Calculated properties

ωB97M(2) with measured sublimation enthalpies gives the reaction Ru(dmbd)(CO)3(g) + 5 O3(g) → Ru(s) + 9 CO2(g) + 5 H2(g) (dmbd: 2,3-dimethylbutadiene) (remark: the same calculation in ωB97M-V missed its lab check) a 298 K reaction enthalpy of -40.16 eV.
ωB97M-V with measured sublimation enthalpies gives the reaction Ir(hfac)(CO)2(g) + 5/2 N2H4(g) → Ir(s) + 2 CO2(g) + 5 HCN(g) + 6 HF(g) (hfac: hexafluoroacetylacetonate) (remark: this method missed its lab check) a 298 K reaction enthalpy of -0.37 eV.
CCSD(T) with measured sublimation enthalpies predicts that the reaction Rh(MeCp)(chd)(g) + 33/4 O2(g) → Rh(s) + C6H6(g) + 6 CO2(g) + 9/2 H2O(g) (chd: 1,3-cyclohexadiene) has a 298 K reaction enthalpy of -36.78 eV.
ωB97M(2) with measured sublimation enthalpies predicts that the reaction 2 MoCp2Cl2(g) + 10 N2H4(g) → Mo(s) + MoCl4(g) + 20 HCN(g) + 20 H2(g) (remark: the same calculation in ωB97M-V missed its lab check) has a 298 K reaction enthalpy of 15.32 eV.
ωB97M-V with measured sublimation enthalpies predicts that the reaction Cu(P(CH3)3)(acac)(g) + 1/2 [Al(N(CH3)2)3]2(g) → Cu(s) + Al(N(CH3)2)2(acac)(g) + P(CH3)3(g) + CH3NCH2(g) + 1/2 H2(g) (acac: acetylacetonate) (remark: this method missed its lab check) has a 298 K reaction enthalpy of 0.20 eV.
CCSD(T) with measured sublimation enthalpies and rev-vdW-DF2's formation energy of the solid gives the reaction Ti(N(CH3)2)3Cp(g) + 4 SiH2I2(g) → TiSi2(s) + CpH(g) + 2 SiI4(g) + 3 CH3NCH2(g) + 5 H2(g) a 298 K reaction enthalpy of 3.37 eV.
CCSD(T) with measured sublimation enthalpies and rev-vdW-DF2's formation energy of the solid predicts that the reaction 7/3 Al(CH3CH(CH2)CH3)3(g) + 1/3 [CuI]3(g) → CuAl2(s) + 1/3 AlI3(g) + 7 CH3C(CH2)CH3(g) + 7/2 H2(g) has a 298 K reaction enthalpy of 3.45 eV.
CCSD(T) with measured sublimation enthalpies gives the reaction WF6(g) + 3/2 N2H4(g) → W(s) + 3/2 N2(g) + 6 HF(g) a 298 K reaction enthalpy of 0.27 eV.